WC predicts that ZrPbAg2S2Se2 (space group C2) (remark: doubtful: it includes the strain energy of another functional's geometry) has a formation energy of -0.58 eV/atom.
HSE06 hybrid DFT gives Al3CuAg2 (space group P-3m1) (on the lattice of Pd2CuAl3) an electronic density of states near the Fermi level (within about 0.2 eV) of 0.290 states/eV per atom.
HISS gives WTiP2 (space group P-3m1) an electronic density of states near the Fermi level (within about 0.2 eV) of 0.266 states/eV per atom and an avg. Fermi velocity vF of 4.731 10⁵ m/s.
r²SCAN+D3(BJ) gives VMg2I6 (space group P-31m) a mean atomic volume of 33.6 Å3/atom.
r2SCAN meta-GGA predicts that ZnPdRhCd (space group F-43m) has a density of 10.64 g/cc, an average nearest-neighbour interatomic distance of 2.697 Å, a unit-cell edge length a of 6.229 Å and a mean distance d_avg of the 8 nearest atoms from the Cd site of 2.697 Å.
r2SCAN meta-GGA predicts that SnTi2Ca2SiO10 (space group C2) (remark: without LO-TO splitting) has a highest Γ-point phonon frequency of 929 cm⁻¹.
r2SCAN meta-GGA predicts that GaAl4N5 (space group R3m) has a lowest optical phonon frequency at Γ (imaginary shown as negative) of 115.0 cm⁻¹, a Tr(κL)/3 at 300 K of 135.1 W/m-K, an in-plane (⊥ c) lattice thermal conductivity at 300 K of 171.6 W/m-K and a mean phonon thermal conductivity κph at 300 K, excluding phonon-isotope scattering of 140.2 W/m-K.
DD-RSH-CAM gives scandium tantalate (ScTaO4) (space group I-4m2) (-2.25% uniaxial strain along [001], other dimensions held) a calculated electronic band gap of 5.09 eV.
PET-OMat-S (machine-learned potential) gives AgInGeTe3S (space group P1) a formation energy of -0.22 eV/atom.
HSE06 hybrid DFT gives RhAlMo2 (space group I4/mmm) a formation energy of -0.39 eV/atom.
r²SCAN50 gives Ge4SeTe3 (space group Cmmm) a mean atomic volume of 25.2 Å3/atom.
M06-2X gives Zn6S2SeTe3 (space group P3m1) a calculated electronic band gap of 3.83 eV.
HSE06 hybrid DFT gives AlLuYLaO6 (space group R3) (remark: doubtful: it includes the strain energy of another functional's geometry) a ΔH_mix relative to Y2LuAlO6 (R-3) and La2LuAlO6 (R-3) of 4.361 meV atom⁻¹.
DFT-LDA gives InK2CsCl6 (space group R3) (-1% biaxial strain in the (0001) plane) a calculated electronic band gap of 3.64 eV.
PET-OMat-S (machine-learned potential) gives LaScO3 (space group P21/m) (remark: without LO-TO splitting) a highest Γ-point phonon frequency of 597 cm⁻¹.
DFT (PBEsol) gives Zn2MgO3 (space group P63mc) a formation energy of -1.87 eV/atom.
r2SCAN meta-GGA predicts that Ga2Au3 (space group P-3m1) has an electronic density of states near the Fermi level (within about 0.2 eV) of 0.283 states/eV per atom.
r2SCAN meta-GGA gives Al4InSb4P (space group Cm) a formation energy of -0.31 eV/atom.
r2SCAN meta-GGA predicts that CdHgZn2Te2Se2 (space group Cm) has a hole effective mass mh* harmonically averaged over directions of 0.177 m_0, a largest normal-mode wavenumber at the simulation cell's Brillouin-zone center of 205.6 cm⁻¹ and a ΔH_mix relative to CdHgZn2Te4 (Cm) and CdHgZn2Se4 (Cm) of 12.70 meV atom⁻¹.
PET-MAD-S 1.6+D3(BJ) (machine-learned potential) gives Ga9NAs8 (space group P31m) (+0.8% biaxial strain in the (10-10) plane) (remark: without LO-TO splitting) a highest Γ-point phonon frequency of 466 cm⁻¹.
HSE06 hybrid DFT predicts that CoIrSi2 (space group Pmn21) (on the lattice of IrPdSi2) has an electronic density of states near the Fermi level (within about 0.2 eV) of 0.515 states/eV per atom.
SG4 predicts that Cu2Ca (space group Imma) has an electronic density of states near the Fermi level (within about 0.2 eV) of 0.384 states/eV per atom.
HSE06 hybrid DFT gives SrPtO3 (space group Imma) (+1% biaxial strain in the (100) plane) a unit-cell edge length a of 5.446 Å, a unit cell dimension b of 7.941 Å, a cell parameter along the c axis of 5.757 Å, a density of 8.822 g/cc, an average nearest-neighbour interatomic distance of 2.108 Å and a shortest center-to-vertex distance in the Pt coordination polyhedron of 2.028 Å.
HISS+SOC predicts that Sb3Al2AsN2P2 (space group Cm) (on the lattice of In3Al2AsN2P2) has a calculated electronic band gap of 0.00 eV.